Simulation summary

interstitial H near the interface of SiO2 on the polar faces of Al0.25Ga0.75N, 3.4 Å into the Al0.25Ga0.75N from interface 1, the metal face, (0001), of Al0.25Ga0.75N against SiO2, bonded to 1 N at charge +1, bonded to 2 Al + 1 Ga at charge -1 by TASK (remark: one site in one model; a metastable level in HSE06; the H stays a proton, with its electrons on the stack's own atoms; its depth differs with its charge; the same calculation in HSE06 missed its lab check) -> +1/0 trap level above the Al0.25Ga0.75N valence band edge 3.23 eV, 0/-1 trap level above the Al0.25Ga0.75N valence band edge 1.47 eV
reaction Ru(acac)2(CO)2(g) + 5 O2(g) → Ru(s) + 4 CO2(g) + 8 CO(g) + 7 H2(g), acac: acetylacetonate by ωB97M-V with measured sublimation enthalpies (remark: this method missed its lab check) -> enthalpy change of the reaction at 298 K -13.60 eV
V_N near the Al2SiO5/GaN(0001) interface, 3.5 Å into GaN from interface 2, N-polarity (000-1) face of GaN touching Al2SiO5, 4 bonds to Ga by hybrid DFT (HSE06) (remark: one site in one model; one charge is only metastable; this method missed its lab check; includes rebonding) -> vertical transition level relative to the valence band maximum of GaN, q = 0 → +1 2.26 eV, energy gained by relaxing the defect in charge state +1 from the geometry of charge state 0 1.14 eV, ΔQ (+1/0) 12.7 amu^½ Å
α-cristobalite SiO2(101) with 4.9 single silanols per nm², C atom (in C9H17N2O3Zr; bonded to H, 2 C and Zr; C-C 1.38 to 1.42 Å, C-Zr 2.53 Å) of the adsorbed product of the step O-Zr(C5H5)(NMe2)2* + O3 → O-Zr(NMe2)2(C5H5O3)* (earlier: ZrCp(NMe2)3 binds at O-H and loses NMe2 as HNMe2), coverage 0.61 per nm² by PBEsol ΔSCF on r²SCAN+rVV10 geometries (remark: not checked against measurements; the product may have lower forms; less sure, as electrons probably drifted into a level that the hole pulls down) -> carbon 1s core-level binding-energy shift relative to carbon bonded to H, 2 carbon and Zr in gaseous cyclopentadienyltris(dimethylamino)zirconium 1.09 eV